hybrid DFT (HSE06) gives K substituting for Ba (14-fold site) in Ba5Bi3 [P63/mcm] (1 in 20) (remark: doubtful: it includes the strain energy of another functional's geometry) a substitutional energy of 0.5 eV.
PBEsol+D3(BJ) gives the point defect Hg$_{Zn}$ in Ag$_{2}$S$_{4}$SiZn [Pc, #7] (1 in 4) (remark: doubtful: it includes the strain energy of another functional's geometry) a substitutional energy of 1.0 eV.
TM predicts that the point defect Ag$_{Zn}$ (site 3 of 3) in AlAu$_{3}$Y$_{2}$Zn$_{4}$ [P$\bar{4}$m2, #115] (1 in 16) (remark: doubtful: it includes the strain energy of another functional's geometry) has a substitutional energy of 0.6 eV.
DFT (PBEsol) predicts that the point defect Ni$_{Ga}$ in L12 Fe$_{3}$Ga (1 in 8) has a substitutional energy of 1.0 eV.
MACE-MPA-0 (machine-learned potential) gives the point defect Zn$_{Al}$ (next to 6 Al, 1 Pt and 7 Rh) in Al$_{6}$PtRh$_{5}$ [C2/m, #12] (1 in 18) a substitutional energy of 0.8 eV.
hybrid DFT (HSE06) gives the point defect Pb$_{Ga}$ in GaSb$_{3}$Zr$_{2}$ [P$\bar{4}$m2, #115] (1 in 4) a substitutional energy of 1.1 eV.
BEEF-vdW predicts that the point defect Bi$_{Te}$ (site 6 of 7) in Mo$_{3}$SeTe$_{7}$V [P3m1, #156] (1 in 21) has a substitutional energy of 1.2 eV.
hybrid DFT (HSE06) predicts that the point defect Co$_{Ga}$ in orthorhombic GaLaO$_{3}$ [Pnma, #62] (1 in 8) (remark: doubtful: two programs disagree under PBEsol) has a substitutional energy of 1.7 eV.
MACE-MPA-0 (machine-learned potential) predicts that the point defect In$_{Cu}$ in Cu$_{2}$OTi$_{4}$ [Fd$\bar{3}$m, #227] (1 in 8) has a substitutional energy of 0.8 eV.
PET-OMat-S (machine-learned potential) predicts that Si substituting for In (site 1 of 3) in In3Ga3B2As8 [Pm] (1 in 6) has a substitutional energy of 0.6 eV.
DFT (PBEsol) predicts that the point defect Ag$_{Mg}$ in Ga$_{3}$MgY$_{4}$ [P4/mmm, #123] (1 in 4) has a substitutional energy of -0.6 eV.
BEEF-vdW predicts that Br substituting for Se in CdSe [Fm-3m] (1 in 16) has a substitutional energy of -0.9 eV.
DFT (r2SCAN) predicts that the point defect Re$_{W}$ in W (1 in 32) has a substitutional energy of 0.2 eV.
hybrid DFT (HSE06) predicts that the point defect Al$_{Ge}$ (site 2 of 2) in GePd$_{2}$ [P31m, #157] (1 in 9) (remark: doubtful: it includes the strain energy of another functional's geometry) has a substitutional energy of -0.8 eV.
r²SCAN+D3(BJ) predicts that the point defect Sb$_{P}$ in O$_{8}$PVY$_{2}$ [I$\bar{4}$m2, #119] (1 in 4) has a substitutional energy of 5.2 eV.
hybrid DFT (HSE06) gives the point defect Te$_{Se}$ in NSeTi$_{3}$ [Cmcm, #63] (1 in 6) a substitutional energy of 1.6 eV.
DFT (PBEsol) gives Ag substituting for Fe in L10 NiFe [P4/mmm] (1 in 16) a substitutional energy of 1.2 eV.
SG4 gives the point defect Ge$_{Sb}$ (site 2 of 3) in Ba$_{2}$PdRh$_{3}$Sb$_{4}$ [C222, #21] (1 in 12) (remark: doubtful: it includes the strain energy of another functional's geometry) a substitutional energy of 0.3 eV.
DFT (r2SCAN) predicts that the point defect Co$_{Pt}$ in AlGaPt$_{2}$Sr [I$\bar{4}$m2, #119] (1 in 10) has a substitutional energy of 2.4 eV.
DFT (PBEsol) gives the point defect Pb$_{Ir}$ in Al$_{2}$CuIr [Cmme, #67] (1 in 8) (remark: doubtful: two programs disagree under PBEsol) a substitutional energy of 6.4 eV.
DFT (LDA) predicts that Ga substituting for Si (site 3 of 3) in Si4GeSn3 [Pmm2] (1 in 16) (remark: doubtful: it includes the strain energy of another functional's geometry) has a substitutional energy of -0.1 eV.
hybrid DFT (HSE06) gives P substituting for C in CV2 [P-3m1] (1 in 9) (remark: doubtful: it includes the strain energy of another functional's geometry) a substitutional energy of 1.9 eV.
r²SCAN+rVV10 gives the point defect W$_{In}$ in In$_{2}$O$_{7}$Si$_{2}$ [Fd$\bar{3}$m, #227] (1 in 8) a substitutional energy of 2.6 eV.
DFT (r2SCAN) predicts that the point defect Bi$_{Sb}$ (4-fold site) in Cu$_{2}$LaSb$_{2}$ [Cmme, #67] (1 in 12) has a substitutional energy of 0.5 eV.
DFT (r2SCAN) gives the point defect Al$_{Ga}$ (site 3 of 3) in Ga$_{3}$La [C2/m, #12] (1 in 24) a substitutional energy of 0.2 eV.
DFT (PBEsol) predicts that the point defect Hg$_{Au}$ (7-fold site) in Au$_{2}$Bi$_{2}$Sn [P$\bar{1}$, #2] (1 in 12) has a substitutional energy of 0.4 eV.
DFT (LDA) predicts that the point defect Cl$_{Se}$ in PdPtSe$_{2}$Te$_{2}$ [P2$_{1}$/c, #14] (1 in 8) (remark: doubtful: it includes the strain energy of another functional's geometry) has a substitutional energy of -0.3 eV.
hybrid DFT (HSE06) predicts that Ag substituting for Zn (site 2 of 3) in Ca2Pt3PdZn4 [C222] (1 in 12) has a substitutional energy of 0.9 eV.
optB88-vdW predicts that the point defect Sn$_{Ga}$ (site 3 of 3) in Ba$_{2}$Ga$_{4}$PdPt$_{3}$ [C222, #21] (1 in 12) (remark: doubtful: it includes the strain energy of another functional's geometry) has a substitutional energy of 0.4 eV.
hybrid DFT (HSE06) predicts that Ni substituting for Cu in Rh4CuAl3 [Pmmm] (1 in 4) has a substitutional energy of 0.3 eV.
hybrid DFT (HSE06) predicts that the point defect Ge$_{Cu}$ in infinite-layer CuO$_{2}$Sr (1 in 8) (remark: doubtful) has a substitutional energy of -2.0 eV.
hybrid DFT (HSE06) predicts that Cl substituting for P in chalcopyrite CdGeP2 [I-42d] (1 in 16) has a substitutional energy of 0.4 eV.